First-principles data

Compound  Symmetry  System  Method  Remark  Result
tantalum carbide (TaC)  Fm-3m  silicon diffusion via vacancies, Ta-substitutional, in a pair with V_Ta, rich limits at Δμi = 0 or zero vacancy formation energy, whichever is reached first, without other compounds  PBEsol on r2SCAN geometries  the same calculation in r2SCAN missed its lab check; a saddle isn't fully relaxed; diffusion in real samples may be far faster  activation energy of diffusion with equilibrium vacancies (Ta-rich) 7.86 eV; activation energy of diffusion with equilibrium vacancies (C-rich) 7.43 eV
Ru-Al compound Ru2Al3  I4/mmm  -  r²SCAN  not checked against measurements  ballistic conductance per area (across the (001) plane) 0.285 ×10¹⁵ S/m²; ballistic conductance per area (across the (100) plane) 0.487 ×10¹⁵ S/m²; ballistic conductance per area (across the (110) plane) 0.514 ×10¹⁵ S/m²; ballistic conductance per area (across the (101) plane) 0.480 ×10¹⁵ S/m²; ballistic conductance per area (across the (111) plane) 0.511 ×10¹⁵ S/m²; ballistic conductance per area (mean over all planes) 0.442 ×10¹⁵ S/m²